Simulation summary

H-terminated Si(111) (one H per surface Si atom), etch step (*Si)SiH3 + HF(g) + H2O(g) → *SiH + H2O(g) + SiH3F(g) (HF breaking the last Si-Si back bond, with H2O as the proton's relay), in-plane cell area of 1.15 nm² | r2SCAN+rVV10 (remark: its k-points omit Γ, so the gap may be too wide) | lowest unoccupied level of the slab (after the step, with any gaseous product gone, relative to vacuum): -3.62 eV
α-cristobalite SiO2(101) with a surface F concentration of 4.9 × 10¹⁴ atoms/cm², etch step (*O)SiF3 + HF(g) → *OH + SiF4(g) (HF breaking the last Si-O back bond; once the site has reacted with 2 HF), in-plane cell area of 1.63 nm² | HSE06-D3(BJ)//r2SCAN+rVV10 | lowest unoccupied level of the slab (after the step, with any gaseous product gone, relative to vacuum): -2.08 eV